crystal & space group & system & functional & remark & result \\
\hline
ScSe2Te2V & P-6m2, No. 187 & (0001) in-plane biaxial strain of +2% & LDA & - & DOS near EF (about ±0.2 eV) 0.702 states/eV per atom; spin polarisation near the Fermi level -22.11 %; maximum local spin moment 0.646 μB \\
AgIn2 & P6/mmm, No. 191 & - & WC & doubtful & DOS near EF (about ±0.2 eV) 0.427 states/eV per atom \\
BNiSi2Ti5 & Amm2, No. 38 & (001) in-plane biaxial strain of +1% & LDA & - & DOS near EF (about ±0.2 eV) 0.952 states/eV per atom \\
Hf2Si6Ti & C222, No. 21 & - & PBEsol & - & DOS near EF (about ±0.2 eV) 0.381 states/eV per atom \\
La2FeScO6 & P4/mmm & - & AM05 & - & DOS near EF (about ±0.2 eV) 0.392 states/eV per atom; spin polarisation near the Fermi level -76.13 % \\
shandite-type Pb2Rh3Se2 & - & - & r2SCAN+rVV10 & - & DOS near EF (about ±0.2 eV) 0.432 states/eV per atom \\
Lu3S4Zr & Pm-3m, No. 221 & - & r2SCAN+rVV10 & doubtful & DOS near EF (about ±0.2 eV) 0.551 states/eV per atom \\
BN2Sb & P-6m2, No. 187 & in the AlBN2 lattice & rev-vdW-DF2 & - & DOS near EF (about ±0.2 eV) 0.373 states/eV per atom \\
SnPbGe2 & Pmn21 & -3% biaxial strain in the (001) plane & PBEsol+D3 & - & DOS near EF (about ±0.2 eV) 0.113 states/eV per atom \\
SiC (carborundum) & Amm2, No. 38 & - & r2SCAN & - & DOS near EF (about ±0.2 eV) 0.164 states/eV per atom \\
GeS4Sb2 & R-3m, No. 166 & - & LDA & - & DOS near EF (about ±0.2 eV) 0.405 states/eV per atom \\
Ge2Pt6Si & P-6, No. 174 & (11-20) in-plane biaxial strain of -0.8% & PBEsol & - & DOS near EF (about ±0.2 eV) 0.197 states/eV per atom; strain-induced change in total energy 0.678 meV atom⁻¹; average in-plane normal stress (+ tensile, − compressive) -0.970 GPa \\